Within PET-OMAD-S (machine-learned potential), titanium(IV) selenide [Fd-3m] is found to have a formation energy of -1.1 eV/atom.

dimanganese arsenide [P4/nmm] was studied in DFT-r2SCAN, where its formation energy equals -0.3 eV/atom.

HfMoSi2C4 [P3m1] was studied in DFT (LDA), where its formation energy equals 0.1 eV/atom.

TiNb2Mo [F-43m] was studied in DFT-HSE06, where its formation energy equals 0.0 eV/atom.

ScPt2Ni [P4/mmm] was studied in DFT-r2SCAN, where its formation energy equals -0.9 eV/atom.

Ag5SnSb [P4/mmm] was studied in DFT (LDA), where its formation energy equals 0.1 eV/atom.

MgTiZn6 [P4/mmm] was studied in PET-OMat-S (machine-learned potential), where its formation energy equals -0.1 eV/atom.

Within DFT-PBEsol, Ag2InAuSn2 [P-4m2] is found to have a formation energy of 0.0 eV/atom.

Within DFT (LDA), LaYGaSn [Amm2] is found to have a formation energy of -0.7 eV/atom.

HfNb3C2P2 [P3m1] was studied in PET-MAD-S 1.6 (machine-learned potential), where its formation energy equals -1.0 eV/atom.

CoCu8 [I4/mmm] was studied in r²SCAN+rVV10, where its formation energy equals 0.1 eV/atom.

Ti3Pt [Pm-3n] was studied in MS2, where its formation energy equals -0.6 eV/atom.

MgNi2In [P4/mmm] was studied in PET-OMat-S (machine-learned potential), where its formation energy equals -0.2 eV/atom.

SnCd4Se2Te3 [R3m] was studied in PET-MAD-S 1.6 (machine-learned potential), where its formation energy equals -0.5 eV/atom.

Within MACE-MPA-0 (machine-learned potential), HfSnO [P3m1] (remark: doubtful: it relaxed to a cell whose proportions differ from the given one's by over 8%) is found to have a formation energy of -1.6 eV/atom.

Within TPSS, Zr4AgAl3 [Pmmm] is found to have a formation energy of -0.3 eV/atom.